{"formula": "ScZrRhCu", "sg": "F-43m, no. 216", "case": "+1.5% biaxial strain in the (001) plane", "xc": "r²SCAN", "DOS near E_F (about ±0.2 eV) [states/eV per atom]": 0.700, "average v_F [10⁵ m/s]": 4.137, "energy relative to the unstrained structure [meV per atom]": 3.866, "mean in-plane stress (negative in compression) [GPa]": 2.365}
{"formula": "VReP2", "sg": "P-3m1, no. 164", "xc": "WC", "DOS near E_F (about ±0.2 eV) [states/eV per atom]": 0.538, "average v_F [10⁵ m/s]": 4.077}
{"formula": "Lu2InGe", "sg": "Amm2, no. 38", "xc": "AM05", "DOS near E_F (about ±0.2 eV) [states/eV per atom]": 0.567, "average v_F [10⁵ m/s]": 4.335}
{"formula": "TaRu2Cu", "sg": "Fm-3m, no. 225", "case": "on the lattice of TaRu2Al", "xc": "BEEF-vdW", "DOS near E_F (about ±0.2 eV) [states/eV per atom]": 1.353, "average v_F [10⁵ m/s]": 2.740}
{"formula": "AuAg", "sg": "P4/nmm, no. 129", "xc": "rev-vdW-DF2", "DOS near E_F (about ±0.2 eV) [states/eV per atom]": 0.298, "average v_F [10⁵ m/s]": 11.28}
{"formula": "Ti2AgNiAl2", "sg": "P-6m2, no. 187", "xc": "HSE", "DOS near E_F (about ±0.2 eV) [states/eV per atom]": 0.621}
{"formula": "Ti2AlC", "sg": "R3m, no. 160", "xc": "rev-vdW-DF2", "DOS near E_F (about ±0.2 eV) [states/eV per atom]": 0.361, "average v_F [10⁵ m/s]": 4.038, "energy per atom referenced to the P63/mmc structure [meV per atom]": 24.27}
{"formula": "NiAgCu2", "sg": "P2/m, no. 10", "xc": "WC", "DOS near E_F (about ±0.2 eV) [states/eV per atom]": 0.544, "average v_F [10⁵ m/s]": 4.758}
{"formula": "CaLa2Te3", "sg": "P-3m1, no. 164", "xc": "vdW-DF-C09", "DOS near E_F (about ±0.2 eV) [states/eV per atom]": 0.473}
{"formula": "Sr2LuWO6", "sg": "C2/m, no. 12", "xc": "r2SCAN+D3(BJ)-ATM", "DOS near E_F (about ±0.2 eV) [states/eV per atom]": 0.351}
{"formula": "MgCdHgSnO4", "sg": "Cm, no. 8", "xc": "DFT-LDA", "DOS near E_F (about ±0.2 eV) [states/eV per atom]": 0.113}
{"formula": "Ru2Al3", "sg": "I4/mmm, no. 139", "case": "+1.12% shear strain between [100] and [001]", "xc": "GGA-PBEsol", "DOS near E_F (about ±0.2 eV) [states/eV per atom]": 0.280, "energy relative to the unstrained structure [meV per atom]": 0.644, "τ_shear [GPa]": 1.357}
{"formula": "MnPt5", "sg": "Cmmm", "xc": "r²SCAN", "DOS near E_F (about ±0.2 eV) [states/eV per atom]": 0.775, "near-E_F spin polarization [%]": 21.05, "maximum local spin moment [μB]": 4.165}
{"formula": "HfW2N", "sg": "P4/nmm, no. 129", "xc": "HSE", "DOS near E_F (about ±0.2 eV) [states/eV per atom]": 0.393}
{"formula": "In3GaN3Sb", "sg": "Pm, no. 6", "xc": "GGA-PBEsol", "DOS near E_F (about ±0.2 eV) [states/eV per atom]": 0.186, "G_Hill [GPa]": 29.40, "Hill Young's modulus E_H [GPa]": 76.81, "VRH Poisson's ratio": 0.306, "speed of sound (longitudinal, polycrystalline) [km/s]": 4.073, "polycrystalline shear wave velocity [km/s]": 2.153}
{"formula": "niobium gallium carbide MAX phase", "sg": "P63/mmc, no. 194", "case": "+1.5% biaxial strain in the (0001) plane, other dimensions held", "xc": "r²SCAN", "DOS near E_F (about ±0.2 eV) [states/eV per atom]": 0.438, "energy relative to the unstrained structure [meV per atom]": 8.239, "mean in-plane stress (negative in compression) [GPa]": 5.796}